| Crystal | Case | Functional | Remark | O 1s core-level binding energy shift relative to the O average in the defect-free film [eV] |
|---|---|---|---|---|
| InGaZnO4 in the amorphous phase | O atom (of a hydroxyl; neighbours Ga at 1.98 Å (which has 5 O), In at 2.20 Å (6 O), Zn at 2.30 Å (5 O); H at 0.969 Å; 0.97 Å from the defect) at interstitial H (charge +1; as a hydroxyl; nearest metals Zn at 2.5 Å, Ga at 2.5 Å, In at 2.6 Å, Zn at 2.6 Å and In at 2.9 Å) | LAK ΔSCF on r²SCAN geometries | a learned potential made the glass; includes a lasting rearrangement of the glass; without the cell's charged background, about 0.2 eV higher per unit of positive charge | 1.77 |